DFT results

K7Cs2O3I3 (space group P4/mmm) by r2SCAN+rVV10 => cell volume per atom 31.5 A^3/atom